Computed values

compound; system; functional; remark; result
amorphous Si2N2O with surface concentrations [NH2] = 1.7 nm⁻², [OH] = 3.4 nm⁻² and [NH] = 3.4 nm⁻²; etch step (*NH)2(*O)Si(OH) + HF(g) + H2O(g) → (*NH)2(*O)SiF + H2O(g) + H2O(g) (HF replacing OH, with H2O as the proton's relay), site: Si, initial bonds: O 1.62 Å, O 1.66 Å, N 1.70 Å, N 1.73 Å, bond broken: 1.62 Å, cell area: 1.18 nm²; r²SCAN+rVV10; "one patch of a glass that a learned potential made; one site of one small amorphous model; the surface is metastable, as it has a lower form"; "highest occupied level of the slab (before the step, relative to vacuum) -5.58 eV; lowest unoccupied level of the slab (before the step, relative to vacuum) -1.15 eV"
bare monoclinic ZrO2(001); "etch step *ZrCl2 + HCl(g) → *ZrCl2-Cl + H (on 1 O), where Cl is shared with Zr (HCl splitting its H-Cl bond; once the site has reacted with 2 HCl), 1.07 nm² cell"; r²SCAN+rVV10; the surface is metastable, as it has a lower form; "highest occupied level of the slab (before the step, relative to vacuum) -7.58 eV; lowest unoccupied level of the slab (before the step, relative to vacuum) -3.65 eV; change in the cell's outward dipole (with the products adsorbed, from the surface before the step) -0.04 e Å"
single-silanol-terminated (101) surface of α-cristobalite SiO2 with a hydroxyl density of 4.9 nm⁻²; "etch step (*O)SiF3 + H2O(g) + H2O(g) → *OH + H2O(g) + SiF3(OH)(g) (H2O breaking the last Si-O back bond, with a second H2O as the proton's relay; once the site has reacted with 2 HF), periodic slab with a lateral area of 1.63 nm²"; r²SCAN+rVV10; -; "highest occupied level of the slab (before the step, relative to vacuum) -8.26 eV; lowest unoccupied level of the slab (before the step, relative to vacuum) -1.62 eV; highest occupied level of the slab (after the step, with any gaseous product gone, relative to vacuum) -8.16 eV; lowest unoccupied level of the slab (after the step, with any gaseous product gone, relative to vacuum) -1.52 eV"
β-Si3N4(0001) with 6.0 NH2 and 6.0 NH per nm²; reaction N-H* + BMe3 → N-BMe2* + CH4 (first ligand exchange), 1.50 nm² cell; r²SCAN+rVV10; -; "highest occupied level of the slab (after the step, with any gaseous product gone, relative to vacuum) -4.55 eV; lowest unoccupied level of the slab (after the step, with any gaseous product gone, relative to vacuum) -0.67 eV; change in the cell's outward dipole (after the step, with any gaseous product gone, from the surface before the step) -0.25 e Å"
Ge(110), with one H on each top Ge atom; etch step (*Ge)(*GeH)2GeCl + Cl2(g) → (*Ge)(*GeH)GeCl2 + *GeHCl (Cl2 breaking the Ge-Ge chain bond), 1.36 nm² cell; r²SCAN+rVV10; its k-points omit Γ, so the gap may be too wide; "highest occupied level of the slab (before the step, relative to vacuum) -5.20 eV; lowest unoccupied level of the slab (before the step, relative to vacuum) -3.08 eV"
hydroxylated m-HfO2(-111) with 2.3 terminal OH, 2.3 bridging OH and 2.3 H2O per nm²; reaction O-H* + WF6 → O-WF5* + HF (first ligand exchange), periodic cell with a 1.31 nm² cross section; r²SCAN+rVV10; -; "highest occupied level of the slab (before the step, relative to vacuum) -6.56 eV; lowest unoccupied level of the slab (before the step, relative to vacuum) -1.74 eV; change in the cell's outward dipole (at the transition state, from the surface before the step) -0.41 e Å"
clean AlAs(110) surface; reaction Zn (adatom) + Al (top layer) → Zn (top layer) + Al (adatom) (incorporation of an adatom), periodic cell with a 1.36 nm² cross section; r²SCAN+rVV10; its k-points omit Γ, so the gap may be too wide; "highest occupied level of the slab (with Zn as an adatom, relative to vacuum) -5.41 eV; lowest unoccupied level of the slab (with Zn as an adatom, relative to vacuum) -3.79 eV; highest occupied level of the slab (with Zn in the top layer, and the Al atom that it displaced as an adatom nearby, relative to vacuum) -5.42 eV; lowest unoccupied level of the slab (with Zn in the top layer, and the Al atom that it displaced as an adatom nearby, relative to vacuum) -3.70 eV"
H-terminated Si0.5Ge0.5(100)-(2×1) with one H per dimer atom; etch step (*Ge)(*Si)(*SiH)GeH + Cl2(g) → (*Ge)(*SiH)GeHCl + *SiCl (Cl2 breaking the Ge-Si back bond), at the reacting Ge, whose initial neighbours H, Si, Si and Ge sit at 1.54, 2.40, 2.46 and 2.44 Å, with cleavage of the 2.40 Å bond, lateral cell area 1.22 nm²; r²SCAN+rVV10; "its k-points omit Γ, so the gap may be too wide; one random arrangement of the alloy"; "highest occupied level of the slab (before the step, relative to vacuum) -5.06 eV; lowest unoccupied level of the slab (before the step, relative to vacuum) -3.38 eV; highest occupied level of the slab (after the step, with any gaseous product gone, relative to vacuum) -5.53 eV; lowest unoccupied level of the slab (after the step, with any gaseous product gone, relative to vacuum) -3.84 eV"
otherwise clean AlN(11-20); "reaction NH3(g) + Cl* → NH2* + HCl(g) (exchange with a surface group; the molecule's H atom bonds to the surface group's Cl atom, and the rest of the molecule stays on the surface) at a surface Al atom, a neighbouring N bears H, 1.07 nm² cell"; r²SCAN+rVV10; its k-points omit Γ, so the gap may be too wide; "highest occupied level of the slab (before the step, relative to vacuum) -6.22 eV; lowest unoccupied level of the slab (before the step, relative to vacuum) -2.64 eV; highest occupied level of the slab (after the step, with any gaseous product gone, relative to vacuum) -5.50 eV; lowest unoccupied level of the slab (after the step, with any gaseous product gone, relative to vacuum) -2.07 eV"
α-Al2O3(0001) hydroxylated to 15.3 bridging OH/nm²; reaction OH* + N2H4 → NHNH2* + H2O (surface group's replacement), periodic cell with a 1.37 nm² cross section; r²SCAN+rVV10; the product isn't quite the equation's; "highest occupied level of the slab (after the step, with any gaseous product gone, relative to vacuum) -4.85 eV; lowest unoccupied level of the slab (after the step, with any gaseous product gone, relative to vacuum) -0.58 eV; change in the cell's outward dipole (after the step, with any gaseous product gone, from the surface before the step) 0.26 e Å"
bare hexagonal La2O3(0001); "etch step *LaBr + *O + HBr(g) → *LaBr-Br + *O-H (HBr splitting its H-Br bond; once the site has reacted with 1 HBr), periodic slab with a lateral area of 1.20 nm²"; r²SCAN+rVV10; -; "highest occupied level of the slab (before the step, relative to vacuum) -6.19 eV; lowest unoccupied level of the slab (before the step, relative to vacuum) -1.93 eV"
clean Si(001)-2×1, strained by +1.5% in its plane; neutral As atom on Si's site, periodic cell with a 2.44 nm² cross section; r²SCAN+rVV10; "a carrier lies partly on the slab's underside; its k-points omit Γ, so the gap may be too wide; the reference's carrier lies at the surface, so it depends on that one's depth"; "highest occupied level of the slab (with As in the fourth atomic layer (between the dimer rows), relative to vacuum) -5.01 eV; lowest unoccupied level of the slab (with As in the fourth atomic layer (between the dimer rows), relative to vacuum) -4.89 eV; highest occupied level of the slab (with As in the fourth atomic layer (under a dimer row), relative to vacuum) -5.04 eV; lowest unoccupied level of the slab (with As in the fourth atomic layer (under a dimer row), relative to vacuum) -4.85 eV"